Computed values

We ran DFT-PBEsol on the band of the rock of NH2 bonded to Si (one mode per cell) at the reacting site before the step N-H* + SiMe3(NMe2) → N-SiMe3* + HNMe2 on NH₂-functionalized (101) face of α-cristobalite SiO₂ (4.9 groups/nm²) (simulation cell of 1.6 nm²) (remark: not checked against measurements; one of several forms of this termination; rough, from few k-points) and found that its in-plane IR intensity per cell (x + y) is 180 km/mol.

When the band of the bend of CH bonded to two C and Hf (the 4th highest in wavenumber of 5 such; 5 modes per cell) at the reacting site after the step N-H* + Hf(MeCp)2Me(OMe) → N-Hf(MeCp)2(OMe)* + CH4 on β-Si3N4(0001) with 6.0 NH2 and 6.0 NH per nm² (1.5 nm² cell) is calculated with r2SCAN+rVV10 (remark: not checked against measurements; the product may have lower forms), the infrared intensity I_⊥ (per cell, field perpendicular to the surface plane) is 37 km/mol.

We ran DFT-PBEsol on the band of the N-C stretch of CH2 bonded to C and N (mixed with the N-C stretch of CH3 bonded to N; the higher in wavenumber of 2 such; 2 modes per cell) at the reacting site after the step Hf(NEtMe)4 → Hf(NEtMe)3* + NEtMe* on pristine Si(100) in the p(2×2) asymmetric-dimer structure (simulation cell of 1.2 nm²) (remark: not checked against measurements; the product may have lower forms) and found that its infrared intensity I_⊥ (per cell, field perpendicular to the surface plane) is 8.6 km/mol.